Calculated properties

HSE06 hybrid DFT gives Ba substituting for Ca (next to 6 Ge) in CaInGe in P63/mmc (1 in 12) a DOS within ~0.4 eV of EF of 0.164 states/eV per atom.
optPBE-vdW gives Ag(Pd) in La1 Pd1 in Pnma (1 out of 16) a DOS within ~0.4 eV of EF of 0.785 states/eV per atom.
DFT (PBEsol) predicts that La substituting for Mo in beta-MoGe2 in I4/mmm (1 in 9) has a DOS within ~0.4 eV of EF of 0.339 states/eV per atom.
r²SCAN+SOC gives neutral Y(Rh) (site 2 of 3) in Bi8 Rh3 Y4 in P-4m2 (30 atoms per supercell) a DOS within ~0.4 eV of EF of 0.583 states/eV per atom.
HSE06 hybrid DFT predicts that W8NiIr11Co12 in Cmm2 has a DOS within ~0.4 eV of EF of 0.335 states/eV per atom, a degree of spin polarisation around EF of 37.00 % and a maximum site-projected spin moment of 1.899 μ_B.
DFT (PBEsol) gives La3Cu4In4 in I-43m a DOS within ~0.4 eV of EF of 0.524 states/eV per atom.
DFT (PBEsol) predicts that a neutral vanadium-on-Cu antisite defect in Au6 Cu1 V1 in Pmmm (32 atoms per supercell) has a DOS within ~0.4 eV of EF of 0.841 states/eV per atom, a degree of spin polarisation around EF of 10.19 %, a total magnetization of the cell of 3.281 μ_B and a maximum site-projected spin moment of 2.524 μ_B.
r2SCAN meta-GGA predicts that Ta(Ti) in dititanium carbide (Ti2C) in I4_1/amd (1 out of 16) has a DOS within ~0.4 eV of EF of 0.495 states/eV per atom.
DFT (PBEsol) gives Sc(Hf) (13-fold site) in Hf6 Rh1 Sn2 in P-62m (1 out of 18) a DOS within ~0.4 eV of EF of 0.849 states/eV per atom.
DFT (PBEsol) predicts that Ni(Cu) in Cu1 Ge1 Sr1 in P4/nmm (1 out of 8) has a DOS within ~0.4 eV of EF of 0.550 states/eV per atom.
BEEF-vdW gives Sn(In) in In1 Mn1 Rh2 in P4/mmm (doped at 1 in 8, biaxially strained by -1% in the (001) plane) a DOS within ~0.4 eV of EF of 0.560 states/eV per atom, a degree of spin polarisation around EF of 60.57 %, a total magnetization of the cell of 35.46 μ_B and a maximum site-projected spin moment of 3.658 μ_B.
r²SCAN+SOC gives neutral Sr(Al) (site 1 of 3) in Al6 Sr1 Zn2 in P4/mmm (36 atoms per supercell) a DOS within ~0.4 eV of EF of 0.385 states/eV per atom.